{"compound": "PdTi2AsTe2", "space_group": "R-3m", "system": "(01-15) surface", "method": "DFT-r2SCAN", "electron work function [eV]": 4.62}
{"compound": "cesium gold hydride (Cs₂AuH₂)", "space_group": "P4/mnc", "system": "(112) surface plane", "method": "r2SCAN+rVV10", "electron work function [eV]": 1.89}
{"compound": "Sc4NbGe3", "space_group": "I4/mcm", "system": "(321) surface", "method": "DFT (LDA)", "electron work function [eV]": 3.88}
{"compound": "Nb2B3", "space_group": "Cmcm", "system": "(131) surface", "method": "DFT-r2SCAN", "electron work function [eV]": 4.29}
{"compound": "Y-Hf-Ir compound YHfIr₂", "space_group": "Fm3̄m", "system": "(110) surface plane", "method": "DFT-r2SCAN", "electron work function [eV]": 3.73}
{"compound": "tantalum niobium palladium sulfide (Ta₆NbPdS)", "space_group": "P4/nmm", "system": "(001) surface plane", "method": "rev-vdW-DF2", "electron work function [eV]": 4.20}
{"compound": "Rh-Pb compound RhPb₂", "space_group": "I4/mcm", "system": "(100) surface plane", "method": "DFT-r2SCAN", "electron work function [eV]": 3.87}
{"compound": "Ni-Pt compound Ni₂Pt₇", "space_group": "I4/mmm", "system": "(103) surface plane", "method": "DFT-r2SCAN", "electron work function [eV]": 5.16}
{"compound": "titanium tin carbide (Ti₉Sn₄C₆)", "space_group": "P3̄m1", "system": "(0001) surface plane", "method": "DFT-r2SCAN", "electron work function [eV]": 4.99}
{"compound": "scandium tungsten boride (ScW₂B₄)", "space_group": "Immm", "system": "(015) surface plane", "method": "DFT-r2SCAN", "electron work function [eV]": 4.48}
{"compound": "Y-Pd-Ga compound Y₃Pd₃Ga₈", "space_group": "Immm", "system": "(001) surface plane", "method": "DFT-r2SCAN", "electron work function [eV]": 3.85}
{"compound": "Y-Pt-Ag compound Y₆Pt₇Ag", "space_group": "R3̄", "system": "(43̄1̄1) surface plane", "method": "DFT-r2SCAN", "electron work function [eV]": 3.43}